DFT results

The Mg_Al–V_N complex in aluminum nitride AlN (charge -1, spin 1/2, about Cs symmetry, nucleus: Al with 3 N at 1.90 to 1.94 Å, 3.12 Å from the atom with the most spin, mean of 2 alike) was studied in PBEsol on HSE06 geometries (remark: the isotropic part lacks core polarization), where its isotropic ²⁷Al hyperfine coupling a equals 91.0 MHz and its axial ²⁷Al hyperfine coupling b (A∥ = a + 2b) equals 10.3 MHz.